Calculated properties

CH$_3$OH(ads) → CH$_2$OH(ads) + H(ads) on Mo(110) at a F precoverage of 7.1 nm⁻², 1.12 nm² cell | harmonic transition-state theory on r2SCAN+rVV10//rev-vdW-DF2 (remark: the same calculation in rev-vdW-DF2 missed its lab check on clean surfaces' barriers; the barrier may be too high, as the path starts above the reactants' lowest state; the layer rearranges into a higher form than its reference, and a lower one may exist; any barrier to entering the layer is left out) | decadic logarithm of the reactive sticking coefficient at 300 °C in the absence of blocking by the layer -3.2
reaction Ru(C6H6)(chd)* → Ru(cyclo[CH2CHCHCHCHCH])(C6H6)* + H* on Ru(0001) precovered with 10.1 H per nm², 1.59 nm² cell, chd: 1,3-cyclohexadiene | harmonic transition-state theory on r2SCAN+rVV10//rev-vdW-DF2 (remark: the same calculation in rev-vdW-DF2 missed its lab check on clean surfaces' barriers; the search may have missed a lower arrangement of the layer; any barrier to entering the layer is left out; may be too fast, as any rise to the separated fragments isn't counted) | decadic logarithm of the reactive sticking coefficient at 300 °C in the absence of blocking by the layer -0.1
H$_2$O(ads) → OH(ads) + H(ads) on Rh(111) at an O precoverage of 7.9 nm⁻², 1.01 nm² cell | harmonic transition-state theory on rev-vdW-DF2 (remark: this method missed its lab check on clean surfaces' barriers; the barrier may be too high, as the path starts above the reactants' lowest state; the layer rearranges into a higher form than its reference, and a lower one may exist; the search may have missed a lower arrangement of the layer) | decadic logarithm of the reactive sticking coefficient at 300 °C in the absence of blocking by the layer -15.8
elementary step SiBr$_3$CH$_3$* → SiBr$_3$* + CH$_3$* over the Si termination of hexagonal MoSi$_2$(10$\bar{1}$1) | harmonic transition-state theory on RPBE//rev-vdW-DF2 | log10 γ at 300 °C, γ = reaction probability per gas-surface collision -21.8
the reaction Ir(EtCp)(cod)* → Ir(cod)* + (EtCp)* on Ir(111) precovered with 5.6 NH per nm², 1.61 nm² cell, cod: 1,5-cyclooctadiene | harmonic transition-state theory on RPBE//rev-vdW-DF2 (remark: the layer has a lower arrangement that the search missed; the layer rearranges into a higher form than its reference, and a lower one may exist; the search may have missed a lower arrangement of the layer; the path may rise further; only an estimate, as no saddle converged; may be too fast, as any rise to the separated fragments isn't counted) | decadic logarithm of the reactive sticking coefficient at 300 °C in the absence of blocking by the layer -34.7
reaction Cu(acac)2* → Cu(CH3C(O)CHC(CH2)O)(acac)* + H* on Al-terminated θ-CuAl2(001) precovered with 2.7 C2H5 per nm², 1.83 nm² cell, acac: acetylacetonate | harmonic transition-state theory on RPBE//rev-vdW-DF2 (remark: the surface itself rearranges; may be too fast, as any rise to the separated fragments isn't counted) | decadic logarithm of the reactive sticking coefficient at 300 °C in the absence of blocking by the layer -2.2